crystal & space group & case & theory & remark & conduction-band effective mass [m₀] & experiment \\
\hline
monoclinic HfO2 & - & pressure: 9 GPa & GGA-PBEsol & - & 1.30 & - \\
GaScN2 & P3m1, trigonal & +4.5% (11-20) biaxial strain, out-of-plane dimension fixed & WC & - & 0.19 & - \\
AlGaP2 & R3m, rhombohedral & under biaxial strain of +3% in the (11-20) plane & PBE+D3(BJ) & - & 0.12 & - \\
Pt3RbCsS4 & Cmcm, orthorhombic & - & r²SCAN & - & 1.01 & - \\
ZnMgO2 & Pmmn, orthorhombic & +2.4% [001] uniaxial strain & r²SCAN & - & 0.29 & - \\
SnO2 & Fd-3m, cubic & - & r²SCAN & - & 0.28 & SnO2 (P42/mnm): electron mass 0.3 m_e (density-of-states) \\
Ga5AlN6 & R3 & -0.8% biaxial strain in the (0001) plane & LDA & - & 0.20 & - \\
ZrHfPb2O6 & P4/mmm, tetragonal & - & LAK & doubtful & 0.30 & - \\
Sr2HfSnO6 & P4/m & - & GGA-PBE & doubtful & 0.45 & - \\
HfTi3O8 & C2/m & - & GGA-PBEsol & doubtful & 0.95 & - \\
ZrBaS3 & P3m1, trigonal & - & GGA-PBEsol & - & 0.76 & - \\
As4Se3S3 & - & nanosheet & GGA-PBEsol & doubtful: it relaxed to a cell whose proportions differ from the given one's by over 8% & 0.91 & - \\